Computed values

* CaPd2Sn (space group P4/mmm, #123): DFT (PBEsol) elastic constant C13 84.30 GPa, elastic constant C33 115.3 GPa, elastic constant C44 27.43 GPa, Drude plasma energy (mean over directions) 5.632 eV, Drude plasma energy (in the basal plane) 4.918 eV, Drude plasma energy (along c) 6.838 eV
* Zn3SSe2 (space group I-4m2, #119), (001)-plane biaxial strain: +0.8%: hybrid DFT (HSE06) calculated smallest direct gap 2.654 eV
* Pb4SSeTe2 (space group R-3m, #166): PET-MAD-S 1.6 (machine-learned potential) bulk modulus 45 GPa
* ordered Ta1.5Nb0.5W (space group P4/mmm, #123): PET-OMat-S (machine-learned potential) formation energy -0.1 eV/atom